Computed values

[GGA-PBE] delta′-NbN (11-20) in P6₃/mmc, 6.0-Å-thick slab: mean nearest-neighbour distance = 2.076 Å, separation of the film's two opposite outermost atomic planes = 4.392 Å, separation of the closest pair of atoms = 2.015 Å
[GGA-PBE] NiCu2Zn in P4/mmm, neutral Cu vacancy, 32-atom cell, from the pure elements: energy of formation = 1.1 eV
[HSE06@PBE] KI in Fm-3m: calculated energy band gap = 4.9 eV [lab value: band gap 6.3 eV]
[LDA] GaIn₃Se₃S, two-dimensional structure (remark: doubtful): IP = 6.0 eV
[RPBE] NbTaTe₈ (100) in P422, 6.6-Å-thick slab: calculated energy band gap = 0.0 eV
[GGA-PBEsol] Pd₂NiCo₃Fe₃ (10-10) in P31m, 15.4-Å-thick slab: calculated energy band gap = 0.0 eV
[r²SCAN] AlGaAs₂ in R3m: unit-cell parameter a = 4.012 Å, unit-cell edge length c = 39.28 Å, D_calc = 4.487 g/cm^3, mean nearest-neighbour distance = 2.454 Å, separation of the closest pair of atoms = 2.452 Å
[r²SCAN] NiCoSi₂, (010)-cut slab, slab thickness of about 12 Å, indexed in the ordered cell, Co atoms nearest the surface replaced with Pt: average DOS within approximately ±0.2 eV of the Fermi level = 0.415 states/eV per atom
[GGA-PBE] Nb₄AsN₃ in C2: cell volume per atom = 13 Å³/atom
[GLLB-SC] SbGaSe₂S, two-dimensional structure: harmonic average of the effective mass of holes over crystal directions = 0.457 m0
[WC] ZrHfN₂ (110) in P4/mmm, 6.8-Å-thick slab: average DOS within approximately ±0.2 eV of the Fermi level = 0.345 states/eV per atom
[GGA-PBEsol] zinc-blende GaP (110), 11.6-Å-thick slab: mean nearest-neighbour distance = 2.334 Å, separation of the film's two opposite outermost atomic planes = 10.04 Å, separation of the closest pair of atoms = 2.317 Å
[WC] Al₂Cu₂AgNi in P4mm: average DOS within approximately ±0.4 eV of the Fermi level = 0.316 states/eV per atom
[GGA-PBEsol] TiNb in I41/amd, (110) surface, 6.8 Å film: average DOS within approximately ±0.2 eV of the Fermi level = 1.576 states/eV per atom
[PET-OMat-S (machine-learned potential)] Sc2In2AlN5 in C2/m, (100) surface, 18.3 Å film: surface formation energy = 2.2 J/m²
[LDA] Sn2S3Se in Cm, sheet, 2 layers (remark: doubtful): electron affinity = 5.3 eV
[PW91] Si₃GeSn₂ (100) in I-4m2, hydrogen-terminated film, 4.1 Å thick: electron affinity = 3.4 eV
[SevenNet-0+D3(BJ) (machine-learned potential)] AlSc₄N₅ in R-3m, silicon substitutional on nitrogen (Si_N) (site 3 of 3), 1 out of 20: substitution energy = 7.2 eV
[LDA] Sb₃GaSeS₃Te₂, two-dimensional structure (remark: doubtful): IP = 5.1 eV
[GGA-PBE] Au2InGa2 in P63/mmc, neutral Au-on-In antisite, 30-atom cell: average DOS within approximately ±0.4 eV of the Fermi level = 0.378 states/eV per atom
[GGA-PBEsol] Ti (110) in Fm-3m, 14.3-Å-thick slab: average DOS within approximately ±0.2 eV of the Fermi level = 1.610 states/eV per atom
[GGA-PBEsol] W2NbMoGe2Si6 in Pm: avg. distance from Mo to its 10 NNs = 2.651 Å, avg. distance from Nb to its 10 NNs = 2.663 Å
[r²SCAN] AlGaN₂ in P3m1: cell volume per atom = 11 Å³/atom
[GGA-PBE] C, phosphorus at a substitutional site (P_C) in a sheet, doped with 1.39% phosphorus (remark: doubtful): electron work function = 4.2 eV